DFT results

Formula, Case, Method, Remark, Result
F on O's site in amorphous In-Ga oxide (In:Ga = 2:1), "at an O site originally bonded to In at 2.08 Å, In at 2.14 Å, In at 2.15 Å, In at 2.40 Å, Fermi level at the conduction band minimum, against ½F2 and ½O2", r²SCAN, a learned potential made the glass; not checked against measurements; one site in one model, "E_form, charge state +1 -1.70 eV"
CHCHC adsorbed on Pt(111), -, RPBE//rev-vdW-DF2, the same calculation in rev-vdW-DF2 missed its lab check, formation energy w.r.t. CH4(g) + H2(g) 4.58 eV
reaction Ru(dmbd)(CO)3* → Ru(CH3C(CH)C(CH2)CH3)(CO)3* + H* on Ru(0001) precovered with 7.5 NH per nm², "1.59 nm² cell, dmbd: 2,3-dimethylbutadiene", r²SCAN+rVV10//rev-vdW-DF2, the same calculation in rev-vdW-DF2 missed its lab check on clean surfaces' barriers, forward activation barrier from the adsorbed reactant 1.19 eV; TS energy vs. gas-phase reactant -2.45 eV
m-hafnium oxide, "substitutional Cu impurity at the Hf site (Cu_Hf), charge -3, atom: O with 3 Hf at 2.04 to 2.15 Å, 3.1 Å from the defect", PBEsol ΔSCF on r²SCAN geometries, such values missed their lab check, O 1s binding energy shift with respect to the corresponding site in the pristine bulk -1.33 eV; O 1s core-level shift with respect to the site-averaged pristine bulk value -1.10 eV
gas-phase dissociation CuCl(py)⁺ → CuCl⁺ + pyridine, py: pyridine, ωB97M-V//ωB97X-D3(BJ), not checked against measurements; the double hybrid and the other functionals disagree, 0 K dissociation energy 3.43 eV
gas-phase reaction GeCl3(NCO) → GeCl3 + NCO, -, ωB97M-V//PBE0-D3(BJ), not checked against measurements, "reaction enthalpy for bond cleavage at 298 K 374.0 kJ mol⁻¹; ΔG (298 K, 1 bar) 326 kJ mol⁻¹; ΔG (500 K, 1 bar) 292 kJ mol⁻¹; ΔG (700 K, 1 bar) 258 kJ mol⁻¹"
As-doped wurtzite Al0.75Sc0.25N (4.17% anion substitution), "stress-free, one quasi-random Al36Sc12N46As2 cell", r²SCAN, -, "ε⊥^S (static, E ⊥ c) 9.79; ε∥(0) for E ∥ c at fixed strain 12.69"
gas-phase dissociative ionization e⁻ + BuPO3H2 → CH2CH2P(O)(OH)2⁺ (rearranged) + C2H5 + 2 e⁻, parent molecule: butylphosphonic acid, PBE0-D3(BJ)//ωB97X-D3(BJ), not checked against measurements, thermodynamic energy threshold E_thr at 0 K 11.19 eV
low-density a-InGaZnO4 (ρ = 4.75 g/cm³), "O atom (bonded to 1 In and 2 Zn; 4.00 Å from the defect) at an O vacancy holding two H (charge +2; as one H on metal and a hydroxyl; the missing O was bonded to 2 In, 1 Ga and 1 Zn; nearest metals Ga at 1.9 Å, In at 2.2 Å, In at 2.6 Å, Zn at 2.6 Å and Zn at 3.5 Å)", r²SCAN, such values missed their lab check; a learned potential made the glass, ¹⁷O quadrupole coupling constant (C_Q) 4.95 MHz; EFG asymmetry parameter η 0.82
an isolated pair of neutral O and Ar atoms, "lowest electronic state found, relative to the separate atoms", scalar-relativistic ωB97M-V, not checked against measurements, interaction energy ΔE_int at 0.8 Å 73.82 eV; interaction energy ΔE_int at 0.9 Å 41.43 eV; interaction energy ΔE_int at 1 Å 23.38 eV; interaction energy ΔE_int at 1.1 Å 13.34 eV; interaction energy ΔE_int at 1.2 Å 7.780 eV; interaction energy ΔE_int at 1.3 Å 4.742 eV
the reaction Al(N(CH3)2)(Cp)* → Al(N(CH3)2)* + (Cp)* on Al/Sc-terminated Al3Sc(111), -, optB88-vdW//rev-vdW-DF2, this method puts whole depositions too far uphill, "surface reaction energy ΔE, each adsorbate in its own cell -0.28 eV"
iodine transfer from adsorbed SiI2N(C(CH3)(NCH3))(CH3) to the Ru/Si-terminated CsCl-type RuSi(110) surface leaving adsorbed SiIN(C(CH3)(NCH3))(CH3), -, harmonic transition-state theory on rev-vdW-DF2, this method missed its lab check on barriers; the saddle has no imaginary mode on a rigid slab, "log10 k_fwd (s⁻¹) at 200 °C 9.9; log10 k_fwd (s⁻¹) at 300 °C 10.4; log10 k_fwd (s⁻¹) at 400 °C 10.7; common logarithm of the rate constant of the back reaction in s⁻¹ per site, at 300 °C and unit coverages 6.8"